Simulation summary

formula & space group & method & result \\
\hline
RhMnHf$_{2}$ & P4/mmm & r²SCAN & worst-axis ρ$_{0λ}$ 22.2 ×10⁻¹⁶ Ω m² \\
RhNiCrMo & Pmmm & r²SCAN & worst-axis ρ$_{0λ}$ 10.6 ×10⁻¹⁶ Ω m²; transport spin polarization -17 % \\